Compound & Space group & System & Theory & Remark & Energy of substitution [eV] \\
\hline
orthorhombic CdBa$_{2}$Se$_{3}$ & Pnma, orthorhombic & bismuth dopant on a cadmium site (Bi$_{\mathrm{Cd}}$), 1 in every 8 substituted & r²SCAN & doubtful & 2.53 \\
TaW6Mo & Cmmm & Cr substituting for Mo, 1 in 4 & HSE06 & - & 1.56 \\
Yb2CN2O2 & P-3m1 & Si substituting for C, 1 in 4 & HSE06 & - & 1.91 \\
2H beta-GaSe & - & niobium dopant on a gallium site (Nb$_{\mathrm{Ga}}$), 1 in every 16 substituted & GGA-PBEsol & doubtful: it includes the strain energy of another functional's geometry & 2.27 \\
tetragonal GaRhMg$_{4}$ & I4/mcm, tetragonal & cadmium dopant on a gallium site (Cd$_{\mathrm{Ga}}$), 1 in every 4 substituted & AM05 & doubtful: it includes the strain energy of another functional's geometry & 0.24 \\
orthorhombic SnNa$_{2}$Br$_{4}$ & Cmmm, orthorhombic & lead dopant on a tin site (Pb$_{\mathrm{Sn}}$), 1 in every 4 substituted & PBEsol+D3(BJ) & doubtful: it includes the strain energy of another functional's geometry & -0.26 \\
trigonal Zn$_{4}$STe$_{3}$ & P3m1, trigonal & bismuth dopant on a tellurium site (Bi$_{\mathrm{Te}}$) (site 2 of 3), 1 in every 12 substituted & HSE06 & doubtful: it includes the strain energy of another functional's geometry & 2.19 \\
rhombohedral P$_{4}$N$_{3}$Cl$_{11}$ & R3, rhombohedral & oxygen dopant on a nitrogen site (O$_{\mathrm{N}}$), 1 in every 6 substituted & PBEsol+D3 & doubtful: it includes the strain energy of another functional's geometry & -0.52 \\
2H beta-CuCNS & - & bismuth dopant on a sulfur site (Bi$_{\mathrm{S}}$), 1 in every 8 substituted & SevenNet-l3i5 (machine-learned potential) & - & 1.58 \\
hexagonal Ni$_{3}$PdLaB & P6/mmm, hexagonal & manganese dopant on a nickel site (Mn$_{\mathrm{Ni}}$), 1 in every 18 substituted & WC & doubtful: it includes the strain energy of another functional's geometry & 0.92 \\
tetragonal AlIn$_{2}$Mg$_{9}$ & P4/mmm, tetragonal & cadmium dopant on a magnesium site (Cd$_{\mathrm{Mg}}$) (site 1 of 4), 1 in every 36 substituted & SOGGA & - & -0.09 \\
alpha-Ta$_{2}$C & P$\bar{3}$m1, trigonal & gold dopant on a tantalum site (Au$_{\mathrm{Ta}}$), 1 in every 18 substituted & PET-OMAD-S (machine-learned potential) & - & 3.21 \\